Simulation summary

When an O vacancy decorated with NH near the interface of amorphous HfO2 on amorphous In2O3 (distance from interface 1 into the amorphous In2O3: 0.6 Å) is calculated with hybrid DFT (HSE06) (remark: one site in one model; a metastable level; the glass itself may hold the carrier; the passivant doesn't stay bonded at the defect; includes a wider rearrangement of the stack; this method missed its lab check), the transition level above valence band of amorphous In2O3 (+4/+3) is 1.87 eV and the transition level above valence band of amorphous In2O3 (+3/+2) is 1.14 eV.